trigonal Mg5BaP4 (space group P-3m1) / DFT (PBEsol) / total (electronic + ionic) dielectric constant 19.4
rhombohedral ordered Ba0.8Sr0.2Te (space group R-3m) / DFT (PBEsol) / total (electronic + ionic) dielectric constant 12.6